Computed values

| Formula | Space group | Case | Method | Remark | Result |
|---|---|---|---|---|---|
| monoclinic ZrO2 | P21/c | In on Zr's site, charge -1, atom: Zr with 7 O at 2.00 to 2.29 Å, 3.9 Å from the defect | HSE06 ΔSCF on r2SCAN geometries | such values missed their lab check, which had only other elements | core-level Zr 3d binding-energy shift (relative to the perfect crystal) -0.29 eV |
| HZO | #7 | Rh incorporated on the Hf sublattice, polar orthorhombic phase, Hf and Zr in alternate (001) planes, charge -3, atom: Zr with 7 O at 2.07 to 2.32 Å and 1 Rh at 2.74 Å, 2.7 Å from the defect | r2SCAN ΔSCF | such values missed their lab check, which had only other elements | core-level Zr 3d binding-energy shift (relative to the perfect crystal) -0.88 eV; initial-state part of the Zr 3d shift (relative to the perfect crystal) -0.58 eV; final-state (screening) part of the Zr 3d shift (relative to the perfect crystal) -0.30 eV |